{"formula": "fluorinated α-phase Al₂O₃(0001) with 15.3 F per square nanometre", "case": "ligand transfer F* + HBr → Br* + HF, which hands Br to a top Al atom (originally bonded to 3 O and 3 F), 1.37 nm^2 surface supercell", "xc": "RPBE//r²SCAN+rVV10", "remark": "r2SCAN+rVV10 missed its lab check on barriers; a lower path may exist", "reaction barrier with respect to the adsorbed reactant [eV]": 3.73, "apparent activation barrier relative to the separated reactants [eV]": 3.80, "backward barrier from an intermediate [eV]": 2.14, "effective barrier including desorption, defined as the largest rise from any state to a later state [eV]": 3.80}
{"formula": "unsupported (1̄11) nanosheet comprising 8 cationic layers of m-HfO₂ (P21/c)", "case": "pristine surface", "xc": "one-shot HSE06 on r²SCAN+rVV10 orbitals and geometries", "remark": "this method missed its lab check; the k-mesh can miss a band edge", "mean bulk-based ionization potential (IP) of the top and bottom surfaces [eV]": 8.03}
{"formula": "Si(100)(2×1) with 0.5 ML NH₂ and 0.5 ML H paired on each dimer, with NH₂ confined to one side of the row", "case": "surface N atom (bonded to 2 H and Si, and to Hf of the adsorbate; 0.1 Å above the adsorbate-free surface's top heavy atom) beside the adsorbed product of the step N-H* + HfCl4 → N-HfCl3* + HCl, θ = 0.85 nm⁻²", "xc": "r²SCAN on r²SCAN+rVV10 geometries", "remark": "the product may have lower forms", "ground-state Bader charge of N [e]": -1.62, "net Bader charge of the core-ionized nitrogen atom, core-hole charge included [e]": -1.46}
{"formula": "Si0.5Ge0.5(100)-(2×1), with one Cl on each dimer atom, after adsorbing 1.6 O per nm²", "case": "reaction O(g) → O(surface), 1.23 nm² cell", "xc": "HSE06//r²SCAN+rVV10", "remark": "r2SCAN+rVV10 missed its lab check on metals; a rebuilt layer, which a real surface needn't reach; one random arrangement of the alloy", "avg. reaction energy, zero to current coverage [eV]": -6.21}